According to HSE06 hybrid DFT, the orthorhombic CsRbTlSb (010) surface (Imm2) (thickness t = 9.3 Å) has a γ_surf of 0.2 J/m^2. According to DFT (PBEsol), the (010) surface of SmSeO3Cl (Pnma) (3.6 Å film) has a γ_surf of 0.4 J/m^2. At the TM level, the (100) surface of In4GaP4As (Imm2) (8.2 Å film) (remark: doubtful: it includes the strain energy of another functional's geometry) shows a γ_surf of 0.7 J/m^2. At the DFT (PBEsol) level, the (110) surface of Nb8V2Mo (C2/m) (8.7 Å film) shows a γ_surf of 2.7 J/m^2. According to r2SCAN+D3(BJ), the (100) surface of LaPt3Sb (I4mm) (8.3 Å film) has a γ_surf of 1.3 J/m^2. According to HISS+SOC, the (001) surface of La2Ni3Si2 (C2/m) (11.9 Å film) (remark: doubtful: it includes the strain energy of another functional's geometry) has a γ_surf of 1.3 J/m^2. According to r2SCAN meta-GGA, the (100) surface of Ni3GeSi2 (P21/m) (11.4 Å film) has a γ_surf of 1.6 J/m^2. At the rev-vdW-DF2 level, the trigonal Ti₂Rh₃Cu (101̄0) surface (P3̄m1) (thickness t = 7.4 Å) (remark: doubtful: it includes the strain energy of another functional's geometry) shows a γ_surf of 2.5 J/m^2. According to HSE06 hybrid DFT, the trigonal YScAu₂Ge₂ (112̄0) surface (P3m1) (thickness t = 6.5 Å) (remark: doubtful: it includes the strain energy of another functional's geometry) has a γ_surf of 1.4 J/m^2. According to PBEsol+SOC, the (10-10) surface of Ba2RhNi2 (R-3m) (3.7 Å film) (remark: doubtful: a label or description may not fit the structure that was computed) has a γ_surf of 0.7 J/m^2. At the r2SCAN meta-GGA level, the cubic NbWMo₂ (110) surface (F4̄3m) (thickness t = 4.5 Å) shows a γ_surf of 2.9 J/m^2. According to HSE06 hybrid DFT, the cubic MgAu₂Sn (110) surface (Fm3̄m) (thickness t = 4.8 Å) (remark: doubtful: it includes the strain energy of another functional's geometry) has a γ_surf of 0.6 J/m^2.